Compound  System  Functional  Remark  Adsorption energy, defined as E(adsorbate/surface) − E(surface) − E(free adsorbate) [eV]
adsorbed N2H4 on alpha-quartz SiO2(0001), 9.7 geminal SiOH/nm²  adsorbed without dissociation, 0.70/nm²  RPBE-D3//r²SCAN+rVV10  the same calculation in r2SCAN+rVV10 missed its lab check  -0.59
(3-aminopropyl)triethoxysilane adsorbed on Si(100)-(2×1), with one OH and one H on each dimer, and every OH on the same side of the row  adsorbed without dissociation, 0.42/nm²  r²SCAN+rVV10  not checked against measurements  -1.40